First-principles data

hexagonal LuLiO2 [P6_3/mmc]
functional: DFT (PBEsol)
single-crystal elastic constant C11: 190.7 GPa
single-crystal elastic constant C12: 68.80 GPa
single-crystal elastic constant C13: 50.16 GPa
single-crystal elastic constant C33: 249.3 GPa
single-crystal elastic constant C44: -4.39 GPa

cubic HfGaIr2 [Fm-3m]
functional: HSE03
remark: doubtful: the cell is unstable against strain in DFT
single-crystal elastic constant C11: -46.67 GPa
single-crystal elastic constant C12: 372.1 GPa
single-crystal elastic constant C44: 76.95 GPa